At the LDA level, TaNb3Fe8 (R3m) (spins ferromagnetic) shows a DOS within ~0.4 eV of EF of 1.410 states/eV per atom, a degree of spin polarisation around EF of -8.14 % and a max. atomic spin moment ms of 1.459 μ_B.